First-principles data

Sn3Ge2SiN8 (Cm), neutral Si antisite on the Sn site (4-fold site), 28-atom supercell, referenced to the pure elements by r2SCAN => formation energy E_f -1.73 eV
GaAl2PAs2 (Immm) by r2SCAN => electronic DOS in a window of about ±0.2 eV centered on the Fermi energy 0.377 states/eV per atom
Ni3Cu2 (R-3m), (10-11)-oriented surface, thickness t = 8.5 Å by PBEsol => mean NN distance 2.407 Å, extent of the slab's atomic coordinates along the surface normal 7.739 Å, minimum distance between any two atoms 2.361 Å
MgRuNiGa (Pmmm) by HSE06 => electronic DOS in a window of about ±0.4 eV centered on the Fermi energy 0.269 states/eV per atom
Ba2Zr3O8 (C2/m) by rigid-ion Morse (force field) => frequency of the lowest Γ-point optical mode (negative values denote imaginary frequencies) 83.21 cm⁻¹
Y4PdCu2Zn (R-3m) by SOGGA => electronic DOS in a window of about ±0.2 eV centered on the Fermi energy 0.623 states/eV per atom
namansilite (NaMnSi2O6), neutral Mn vacancy, 40 atoms per supercell by r2SCAN+rVV10 => net spin magnetisation per cell 9 Bohr magnetons, largest local spin magnetic moment μ_spin 2.606 Bohr magnetons
CuCd2GaS4 (Cm), (010) surface, 7.8 Å film by HSE03 => calculated bandgap energy 1.97 eV